We ran HSE06 hybrid DFT on the (110) surface of Ta₃Si (space group I4̄) (14.4 Å film) and found that its DOS near EF (about ±0.2 eV) is 0.495 states/eV per atom.